Calculated properties

BeCd₃Se₄ in P4̄3m, Tl on the Cd site, 1 of 12 replaced
functional: PBEsol+D3(BJ)
remark: doubtful: the moment doesn't fit the electron count, so bands are partly filled on this k-mesh
net spin moment of the cell: 0.819 μB
largest spin moment on one atom: 0.143 μB

ordered Cd₀.₄Zn₀.₆O in Imm2, Cu on the Zn site (site 1 of 2), 1 of 9 replaced
functional: DFT-r2SCAN
net spin moment of the cell: 1.003 μB
largest spin moment on one atom: 0.658 μB

CaO₆Sr₅ in C2/m, P on the O site (site 2 of 2), 1 of 24 replaced
functional: DFT-PBEsol
net spin moment of the cell: 1 μB

CuO₅Ti₂ in C2/c, neutral missing O atom (3-fold site), 32-atom host supercell
functional: DFT-PBEsol
net spin moment of the cell: 0.001 μB
largest spin moment on one atom: 0.402 μB

Al₃Ga₄N₃P₄ in Cm, S on the N site (next to 4 Al), 1 of 9 replaced
functional: DFT (LDA)
remark: doubtful
net spin moment of the cell: 0.000 μB
largest spin moment on one atom: 0.000 μB

As₂Ga₃InSb₂ in C2, Ti on the In site, 1 of 4 replaced
functional: DFT (LDA)
remark: doubtful: the moment doesn't fit the electron count, so bands are partly filled on this k-mesh
net spin moment of the cell: 0.889 μB
largest spin moment on one atom: 0.818 μB

Cl₂PdSe₆ in P2₁/c, Sb on the Se site (site 1 of 3), 1 of 24 replaced
functional: DFT-r2SCAN
net spin moment of the cell: 1 μB
largest spin moment on one atom: 0.348 μB

Gd₃InO₆ in R3̄, Sn on the In site (site 2 of 2), 1 of 4 replaced
functional: DFT-PBEsol
net spin moment of the cell: 83.07 μB
largest spin moment on one atom: 6.840 μB

delafossite ScCuO2 in R-3m, Pt substituting for Sc, 1 in 7
functional: PBEsol+SOC
net spin moment of the cell: 0.975 μB
largest spin moment on one atom: 0.522 μB
largest orbital moment on one atom, in size: 0.096 μB

Cl₆Cs₂LiRh in P3̄m1, S on the Cl site, 1 of 18 replaced
functional: DFT-PBEsol
net spin moment of the cell: 1 μB
largest spin moment on one atom: 0.406 μB

Al₇As₆N in R3, Mg on the Al site (site 1 of 3), 1 of 21 replaced
functional: RS-DDH
remark: doubtful
net spin moment of the cell: 1 μB

α-arsenic telluride, vanadium on the Te site (site 1 of 3), V doping level: 8.33%
functional: BEEF-vdW
remark: doubtful: the moment doesn't fit the electron count, so bands are partly filled on this k-mesh
net spin moment of the cell: 2.459 μB
largest spin moment on one atom: 2.107 μB

Cd₄Se₅TeZn₂ in Cm, neutral missing Zn atom (next to 2 Se and 2 Te), 36-atom host supercell
functional: MS0
remark: doubtful: the moment doesn't fit the electron count, so bands are partly filled on this k-mesh
net spin moment of the cell: 0.927 μB
largest spin moment on one atom: 0.153 μB

beta-lithium orthotantalate, Pd on the Li site (site 1 of 3), 1 of 12 replaced
functional: DFT-PBEsol
net spin moment of the cell: 1 μB
largest spin moment on one atom: 0.658 μB

Cr₂GeSe₆V in R3, Bi on the Ge site, 1 of 4 replaced
functional: HISS
remark: doubtful: the cells may be in different spin or electronic states, so their differences needn't come from the stated change
net spin moment of the cell: 35 μB
largest spin moment on one atom: 3.243 μB

WMo3 in Fm-3m, Fe substituting for Mo (next to 4 Mo and 4 W), 16.7% Fe
functional: r2SCAN+SOC
remark: doubtful: the moment doesn't fit the electron count, so bands are partly filled on this k-mesh
net spin moment of the cell: 2.377 μB
largest spin moment on one atom: 2.647 μB
largest orbital moment on one atom, in size: 0.104 μB

silica in P1, Cd on the Si site (site 2 of 4), 1 of 8 replaced
functional: DFT-PBEsol
net spin moment of the cell: 2 μB
largest spin moment on one atom: 0.461 μB

As₂Ga₆PSb₃ in Cm, neutral missing Ga atom (next to 2 As and 2 Sb), 36-atom host supercell
functional: DFT-r2SCAN
remark: doubtful
net spin moment of the cell: 0.000 μB
largest spin moment on one atom: 0.000 μB

pyrite-type N₂Si, Cr on the Si site, 1 of 16 replaced
functional: DFT-r2SCAN
net spin moment of the cell: 2 μB
largest spin moment on one atom: 1.935 μB

Hf₂S₄Se₂Sn in P3m1, As on the S site (site 4 of 4), 1 of 16 replaced
functional: rVV10
remark: doubtful: the moment doesn't fit the electron count, so bands are partly filled on this k-mesh
net spin moment of the cell: 0.750 μB
largest spin moment on one atom: 0.179 μB

Ge5Si2 in Cm, neutral Ge vacancy (site 7 of 10), 42-atom cell
functional: DD-r2SCANH
remark: doubtful
net spin moment of the cell: 2 μB

B₂CuO₆Sn in P1̄, neutral missing O atom (site 2 of 3), 30-atom host supercell
functional: DFT-PBEsol
net spin moment of the cell: 1 μB
largest spin moment on one atom: 0.442 μB

I₆K₂ScTl in R3, neutral missing I atom (site 2 of 2), 30-atom host supercell
functional: DFT (LDA)
net spin moment of the cell: 1 μB
largest spin moment on one atom: 0.315 μB

Al₄AsPSb₂ in P3m1, neutral missing P atom, 32-atom host supercell
functional: DFT-HSE06
remark: doubtful
net spin moment of the cell: 0.499 μB
largest spin moment on one atom: 0.037 μB

BiHf₂NaO₆ in R3, neutral H interstitial, 40-atom host supercell
functional: DFT-r2SCAN
net spin moment of the cell: 1 μB
largest spin moment on one atom: 0.216 μB

CaCu2O4 in Pmna, Cd substituting for Cu, 1 in 8
functional: r2SCAN+D4
net spin moment of the cell: 1 μB
largest spin moment on one atom: 0.372 μB

aluminum tetraoxycarbide in Cmc2₁, Pb on the Al site (site 3 of 3), Pb doping level: 3.12%
functional: DFT-r2SCAN
remark: doubtful: the cell isn't fully relaxed
net spin moment of the cell: 1 μB
largest spin moment on one atom: 0.314 μB

AgCdLaP₂ in P3m1, neutral missing P atom (next to 3 Ag, 1 Cd and 3 La), 45-atom host supercell
functional: DFT-r2SCAN
remark: doubtful
net spin moment of the cell: 0.250 μB
largest spin moment on one atom: 0.026 μB

ScO2 in C2/m, P substituting for O (next to 4 Sc), 1 in 16
functional: TASK
net spin moment of the cell: 1 μB
largest spin moment on one atom: 0.332 μB

O₉Te₄ in R3̄, Pb on the Te site (6-fold site), 1 of 8 replaced
functional: r2SCAN+D3(BJ)
net spin moment of the cell: 1.999 μB
largest spin moment on one atom: 0.184 μB

Ba₃O₉SnTi₂ in Cmm2, neutral missing Ti atom, 30-atom host supercell
functional: r2SCAN+D3(BJ)
net spin moment of the cell: 4 μB
largest spin moment on one atom: 0.701 μB

cesium strontium fluoride in P4/mbm, neutral missing F atom (4-fold site), 40-atom host supercell
functional: r2SCAN+D3(BJ)
net spin moment of the cell: 1 μB
largest spin moment on one atom: 0.029 μB